First-principles data

At the DFT (r2SCAN) level, the Σ3 (111) symmetric tilt grain boundary about the [1$\bar{1}$0] axis in CsCl-type NiAl, with an interstitial B (1.76 solute atoms per nm²) (remark: not checked against measurements) shows a lowest segregation energy relative to the same kind of site in bulk NiAl (negative if bound) of -1.51 eV.